DFT results

r2SCAN+rVV10 gives Mn single atom + V_S(top) in free-standing 1T-PtS2 monolayer (deposited from above, final relaxed position, 47 atoms in the periodic sheet) a highest occupied level relative to vacuum on the atom side of -6.14 eV and an ε_LUMO relative to E_vac on the atom's side of -4.67 eV.
r2SCAN+rVV10 gives Ni/1H-MoTe2 free-standing monolayer with one Te2 double vacancy, both Te atoms of a column removed (one Ni atom) (adatom at its adsorption site, supercell with 61 sheet atoms) a highest occupied level relative to vacuum on the atom side of -5.01 eV and an ε_LUMO relative to E_vac on the atom's side of -3.96 eV.
HSE06+rVV10 on r2SCAN+rVV10 geometries gives Zr single atom on defective free-standing 1H-MoS2 monolayer with one missing Mo atom (adatom at its adsorption site, supercell with 80 sheet atoms) a highest occupied level relative to vacuum on the atom side of -6.31 eV and an ε_LUMO relative to E_vac on the atom's side of -5.67 eV.
r2SCAN+rVV10 gives free-standing h-BN monolayer with one B vacancy and one Na adatom, at 6% biaxial tensile strain (adatom at its adsorption site, supercell with 71 sheet atoms) a highest occupied level relative to vacuum on the atom side of -5.50 eV and an ε_LUMO relative to E_vac on the atom's side of -4.31 eV.
HSE06+rVV10 on r2SCAN+rVV10 geometries gives Al single atom + V_S(top) in free-standing 1T-ZrS2 monolayer (deposited from above, final relaxed position, 47 atoms in the periodic sheet) (remark: the spin state depends on the k-mesh) a highest occupied level relative to vacuum on the atom side of -5.20 eV and an ε_LUMO relative to E_vac on the atom's side of -4.87 eV.
HSE06+rVV10 on r2SCAN+rVV10 geometries gives free-standing monolayer h-BN with a four-atom hole (one N and its three neighbours) whose 6 rim atoms each carry one H, plus one adsorbed In atom (adatom at its adsorption site, supercell with 74 sheet atoms) a highest occupied level relative to vacuum on the atom side of -3.48 eV and an ε_LUMO relative to E_vac on the atom's side of -2.20 eV.
HSE06+rVV10 on r2SCAN+rVV10 geometries predicts that free-standing monolayer h-BN with a four-atom hole (one N and its three neighbours) whose 6 rim atoms each carry one H, plus one adsorbed Ir atom (adatom at its adsorption site, supercell with 74 sheet atoms) has a highest occupied level relative to vacuum on the atom side of -5.45 eV and an ε_LUMO relative to E_vac on the atom's side of -3.13 eV.
r2SCAN+rVV10 predicts that Mn single atom + V_Se(top) in free-standing 1T-HfSe2 monolayer (deposited from above, final relaxed position, 47 atoms in the periodic sheet) (remark: the spin state depends on the k-mesh) has a highest occupied level relative to vacuum on the atom side of -4.84 eV and an ε_LUMO relative to E_vac on the atom's side of -4.70 eV.
HSE06+rVV10 on r2SCAN+rVV10 geometries gives one Zn atom on free-standing monolayer 1H-MoS2 with three empty S columns about one ring (where it lands, in a periodic sheet of 75 atoms) a highest occupied level relative to vacuum on the atom side of -5.81 eV and an ε_LUMO relative to E_vac on the atom's side of -4.66 eV.
r2SCAN+rVV10 predicts that lone Sc atom on a substrate-free pristine 1H-WS2 single layer (adatom at its adsorption site, supercell with 81 sheet atoms) has a highest occupied level relative to vacuum on the atom side of -3.80 eV and an ε_LUMO relative to E_vac on the atom's side of -3.60 eV.
HSE06+rVV10 on r2SCAN+rVV10 geometries predicts that Ir single atom on defective free-standing 1H-MoSe2 monolayer with one missing Mo atom (adatom at its adsorption site, supercell with 80 sheet atoms) has a highest occupied level relative to vacuum on the atom side of -5.32 eV and an ε_LUMO relative to E_vac on the atom's side of -4.44 eV.
HSE06+rVV10 on r2SCAN+rVV10 geometries predicts that single Pt atom on freestanding 1H-MoTe2 monolayer with one Te vacancy in the top Te layer (deposited from above, final relaxed position, 62 atoms in the periodic sheet) has a highest occupied level relative to vacuum on the atom side of -5.28 eV and an ε_LUMO relative to E_vac on the atom's side of -3.98 eV.
HSE06+rVV10 on r2SCAN+rVV10 geometries gives single Sn atom on suspended 1H-MoS2 monolayer with three S-column vacancies surrounding a single ring (adatom at its adsorption site, supercell with 75 sheet atoms) a highest occupied level relative to vacuum on the atom side of -6.14 eV and an ε_LUMO relative to E_vac on the atom's side of -4.78 eV.
r2SCAN+rVV10 gives isolated Hf atom on substrate-free 1H-MoS2 single layer with two side-by-side through-thickness S divacancies (adatom at its adsorption site, supercell with 77 sheet atoms) a highest occupied level relative to vacuum on the atom side of -5.52 eV and an ε_LUMO relative to E_vac on the atom's side of -4.67 eV.
r2SCAN+rVV10 predicts that Co single atom on pristine 1T-phase PtS2 monolayer, free-standing (adatom at its adsorption site, supercell with 48 sheet atoms) (remark: the spin state depends on the k-mesh) has a highest occupied level relative to vacuum on the atom side of -4.78 eV and an ε_LUMO relative to E_vac on the atom's side of -4.54 eV.
HSE06+rVV10 on r2SCAN+rVV10 geometries gives Y single atom on defective free-standing 1H-MoSe2 monolayer with one missing Mo atom (adatom at its adsorption site, supercell with 80 sheet atoms) a highest occupied level relative to vacuum on the atom side of -4.75 eV and an ε_LUMO relative to E_vac on the atom's side of -3.96 eV.